DFT results

crystal  space group  method  E_f [eV atom⁻¹]  measured
monoclinic aluminum arsenate  P2_1/c, No. 14  DFT (PBE)  -1.91  AlAsO4 (P3121): formation enthalpy -1431.1 kJ/mol, or -2.4721 eV/atom (298.15 K)
tetragonal NaMnCrTe2  I-4m2, No. 119  r2SCAN+rVV10  -0.57  -
chalcopyrite lithium aluminum telluride  -  r2SCAN+rVV10  -0.83  -
orthorhombic CaVO3  Pnma, No. 62  r2SCAN+U+rVV10  -2.96  -